{"formula": "Mo (110)/Sc2Si2O7 (110) interface", "xc": "r²SCAN+rVV10 with HSE06 band edges", "n-SBH [eV]": 1.55}